Crystal	Space group	System	Theory	Result
ZrTiSi2Se2	P4mm	-	r2SCAN+D3(BJ)-ATM	calculated gap between filled and empty levels 0.000 eV
beryllium diphosphide (BeP2)	C2/c	Br-for-P substitution (site 2 of 5), sublattice concentration 1/32	DFT (PBEsol)	calculated gap between filled and empty levels 0.000 eV
HgZnC4N4S4	P1	neutral C-on-N antisite, periodic cell with 28 atoms	HISS	calculated gap between filled and empty levels 2.110 eV; net spin moment of the cell 1 μB; largest spin moment on one atom 0.175 μB
Mg7CoGe6O21	R-3	middle pair	r2SCANh	calculated gap between filled and empty levels 2.540 eV; net spin moment of the cell 2 μB; largest spin moment on one atom 1.093 μB